Calculated properties

[PET-MAD-S 1.6 (machine-learned potential)] MgScCuZn (F-43m, cubic): lowest zone-center optical phonon frequency (negative if imaginary) = 97.48 cm-1
[HSE06] Y2ZrN3 (P-3m1), at 4 GPa: lowest zone-center optical phonon frequency (negative if imaginary) = 140.2 cm-1
[rVV10] 1T-VS2, +2.4% uniaxial strain along [11-20]: lowest zone-center optical phonon frequency (negative if imaginary) = 116.6 cm-1
[PBEsol] MgHg3S3Te (Pmn21, orthorhombic): lowest zone-center optical phonon frequency (negative if imaginary) = 20.20 cm-1